Calculated properties

Within r²SCAN, a (031)-oriented surface of GaRh<sub>3</sub>As<sub>2</sub> [Pnma, #62] is found to have a r²SCAN adsorption energy E<sub>ads</sub> of molecularly adsorbed CH<sub>4</sub> of -0.08 eV.
Within r²SCAN, a (110)-oriented surface of In<sub>2</sub>NiY [I4mm, #107] is found to have a r²SCAN adsorption energy E<sub>ads</sub> of molecularly adsorbed CH<sub>4</sub> of -0.19 eV.
A (100)-oriented surface of ordered Hf<sub>0.2</sub>Ti<sub>0.8</sub>O<sub>2</sub> [P-42<sub>1</sub>m, #113] was studied in r²SCAN, where its r²SCAN adsorption energy E<sub>ads</sub> of molecularly adsorbed CH<sub>4</sub> equals -0.24 eV.
Within r²SCAN, the (100) surface of PtIn16Sb15 [I-4m2] is found to have a r²SCAN adsorption energy E<sub>ads</sub> of molecularly adsorbed CH<sub>4</sub> of -0.14 eV.
Within r²SCAN, a (100)-oriented surface of ZrHfBa<sub>2</sub>N<sub>4</sub> [I-4, #82] is found to have a r²SCAN adsorption energy E<sub>ads</sub> of molecularly adsorbed CH<sub>4</sub> of -0.39 eV.
Within r²SCAN, the (0001) surface of TaWSi [P-62m] is found to have a r²SCAN adsorption energy E<sub>ads</sub> of molecularly adsorbed CH<sub>4</sub> of -0.25 eV.
Within r²SCAN, the (11-21) surface of LaIrIn [P-62m] is found to have a r²SCAN adsorption energy E<sub>ads</sub> of molecularly adsorbed CH<sub>4</sub> of -0.16 eV.
A (111)-oriented surface of Rh<sub>7</sub>Mg<sub>4</sub>As<sub>6</sub> [Im-3m, #229] was studied in r²SCAN, where its r²SCAN adsorption energy E<sub>ads</sub> of molecularly adsorbed CH<sub>4</sub> equals -0.11 eV.